First-principles data

PBEsol gives Sn4Ge3Si5 in Cm ((100)-plane biaxial strain: +3%, cell clamped out of plane) an E_strain of 19.00 meV atom⁻¹ and an average in-plane normal stress (+ tensile, − compressive) of 3.647 GPa.